Within the study of adsorption in HSE06 (starting from r2SCAN's structures), the cubic PtCu3 (111) surface [#221] is found to have a HSE06 ΔE_ads(S) of -0.802 eV.